Calculated properties

Mg2AlSbN4 (Pmn21), (120) surface
functional: r2SCAN
surface formation energy: 1.58 J m⁻²

CaInSn (11-24) surface (P6_3/mmc)
functional: PBEsol
surface formation energy: 0.67 J m⁻²

Tl3InSb2Te2Se4 (0001) surface (P-3m1)
functional: r2SCAN
surface formation energy: 0.17 J m⁻²

NiAs-type MgSe (P63/mmc), (10-10) surface
functional: r2SCAN
surface formation energy: 0.69 J m⁻²

KCu3O2 (0001) surface (P-3m1)
functional: r2SCAN+rVV10
surface formation energy: 0.38 J m⁻²

HfCuSi (Pnma), (101) surface
functional: PBEsol
surface formation energy: 2.23 J m⁻²

AgZn3 (1 0 3) surface (P-4m2)
functional: r2SCAN
surface formation energy: 0.95 J m⁻²

NiAg5Al2 (1 0 4) surface (P4/mmm), spin polarization neglected
functional: r2SCAN
surface formation energy: 1.07 J m⁻²

SrHg4Cd (P-6), (22-41) surface
functional: r2SCAN
surface formation energy: 0.47 J m⁻²

ZrTiO4 (Pc), (010) surface
functional: r2SCAN+rVV10
surface formation energy: 1.51 J m⁻²

MoTc2Si (1 1 2) surface (P4_2/mmc)
functional: r2SCAN
surface formation energy: 2.21 J m⁻²

chalcopyrite magnesium germanium phosphide (0 0 1) surface
functional: r2SCAN
surface formation energy: 0.96 J m⁻²

zinc-blende silicon carbide (1 0 0) surface
functional: r2SCAN
remark: may be polar
surface formation energy: 3.57 J m⁻²
expt.: SiC (hexagonal, P63mc): mean surface energy = 3 J/m²

ZnAlON (1 1 0) surface (I2_12_12_1)
functional: r2SCAN
remark: may be polar
surface formation energy: 2.12 J m⁻²

Dy12Pb4B3C (Im-3m), (411) surface
functional: r2SCAN
surface formation energy: 1.36 J m⁻²

Mg4V2O9 (0001) surface (P-3c1)
functional: r2SCAN
surface formation energy: 0.98 J m⁻²

chalcopyrite ZnGeSb2 (1 0 1) surface
functional: r2SCAN
surface formation energy: 0.62 J m⁻²

KCdBSe3 (0 2 1) surface (Cc)
functional: r2SCAN+rVV10
surface formation energy: 0.39 J m⁻²

Cs2SnTe4 (3 0 1) surface (Pnma)
functional: r2SCAN+rVV10
surface formation energy: 0.32 J m⁻²

CuAgP4 (Pc), (100) surface
functional: r2SCAN
surface formation energy: 0.40 J m⁻²

MgPt5Si (1 1 2) surface (P4/mmm)
functional: r2SCAN
surface formation energy: 1.70 J m⁻²

half-Heusler titanium nickel tin (2 1 0) surface, spin polarization neglected
functional: r2SCAN
surface formation energy: 2.15 J m⁻²

Ga3GeO6 (1 1 1) surface (Ia-3)
functional: r2SCAN
remark: perhaps lowered by a distortion
surface formation energy: 0.10 J m⁻²

AgAlSi2AsP3 (0 2 3) surface (P1)
functional: r2SCAN
remark: may be polar
surface formation energy: 0.82 J m⁻²